Calculated properties

1. antiperovskite Sr$_3$BiN(110)/trigonal erbium oxyselenide (01$\bar{1}$1) interface: r²SCAN+rVV10 work of separation W$_{sep}$ 0.43 J/m², shortest nearest-neighbour distance across the interface 2.57 Å, interfacial dipole shift -0.69 eV